formula & case & functional & remark & In 3d core-level shift (CLS) from the mean In binding energy in the pristine film [eV] \\
\hline
amorphous InGaZnO4 of low density (4.75 g/cm³) & In atom (with a share of the trapped electrons; neighbours O at 2.11, 2.15, 2.20 and 2.24 Å; nearest metal Ga at 2.88 Å; 1.74 Å from the defect) at an O vacancy (charge 0; the missing O was bonded to 2 In and 1 Ga; nearest metals Ga at 1.4 Å, In at 1.7 Å, In at 2.3 Å, Ga at 3.3 Å and Zn at 3.8 Å) & LAK ΔSCF on r²SCAN geometries & not checked against measurements; a learned potential made the glass & -0.33 \\